Simulation summary

With HISS, we obtain for the (11-20) LaOH surface (R-3m) (8.0 Å film) an ionization energy of 5.09 eV.
With HISS, we obtain for a freestanding sheet of Ga2Se3 (C2/m) (2 layers) an ionization energy of 5.97 eV.
Calculations on the (010) surface of RuSbAs (P21/c) (12.8 Å film) with r2SCAN meta-GGA yield an ionization energy of 5.02 eV.
Calculations on the (100) CdHg4S2Se3 surface (Imm2) (4.3 Å film) with BEEF-vdW yield an ionization energy of 5.73 eV.
With HSE12s, we obtain for a neutral silicon-on-aluminum antisite in a sheet of AlPSiS (48-atom cell) (remark: doubtful) an ionization energy of 4.34 eV.
With HISS+SOC, we obtain for the (11-20) SrIn2SnO6 surface (R-3) (8.3 Å film) an ionization energy of 7.92 eV.
With r2SCAN+D3(BJ)-ATM, we obtain for the (100) surface of Rb2CdF2Cl2 (I4/mmm) (4.6 Å film) an ionization energy of 6.60 eV.
Calculations on a freestanding sheet of NiBi2F8 with BEEF-vdW yield an ionization energy of 7.68 eV.
With DFT (PBEsol), we obtain for the (100) BaCdAsF surface (P4/nmm) (6.6 Å film) an ionization energy of 3.56 eV.
With HSE06 hybrid DFT, we obtain for the (110) Zr2Pt2GaBi surface (I-42d) (11.2 Å film) an ionization energy of 4.00 eV.
Calculations on the (100) Ag2SnS2Te surface (Cmc21) (6.1 Å film) with DFT-LDA yield an ionization energy of 5.61 eV.
With HSE06 hybrid DFT, we obtain for the (010) Ag2In2GeO6 surface (C2/m) (9.5 Å film) an ionization energy of 5.25 eV.
Calculations on the (100) Zr2N2O surface (C2/m) (9.5 Å film) with r2SCAN+D3(BJ)-ATM yield an ionization energy of 4.32 eV.
Calculations on the (100) surface of In2GaPSb2 (I-4m2) (10.9 Å film) with HSE06 hybrid DFT yield an ionization energy of 4.88 eV.
Calculations on the (001) PbTe2 surface (Pa-3) (11.4 Å film) with HSEsol yield an ionization energy of 4.59 eV.
Calculations on the (10-11) Li2TeF6 surface (P-31m) (9.6 Å film) with TASK yield an ionization energy of 7.16 eV.
With HISS+SOC, we obtain for the (010) SnPtO4 surface (Cmmm) (13.2 Å film) an ionization energy of 7.80 eV.
Calculations on the (10-10) SrSiV2O8 surface (P-3) (4.6 Å film) with HSE06 hybrid DFT yield an ionization energy of 8.34 eV.
Calculations on the (100) BeP2 surface (P21/c) (7.9 Å film) with DFT-LDA yield an ionization energy of 5.26 eV.
Calculations on the (010) MgPb3S3Se surface (Cm) (4.1 Å film) with HISS yield an ionization energy of 5.69 eV.
With r2SCAN+rVV10, we obtain for the (11-20) β-SrCN2 surface (5.9 Å film) an ionization energy of 3.71 eV.
With HSE06 hybrid DFT, we obtain for the (101) surface of alpha-CuAlBr4 (P-42c) (10.0 Å film) an ionization energy of 6.96 eV.
Calculations on the (001) BaAgInP2 surface (C2/m) (9.1 Å film) with HSE06 hybrid DFT yield an ionization energy of 3.25 eV.
Calculations on a (010) slab of Fe2P2O7 (about 12 Å thick, with Sn for the outermost Fe) with HSE06 hybrid DFT (remark: doubtful) yield an ionization energy of 5.63 eV.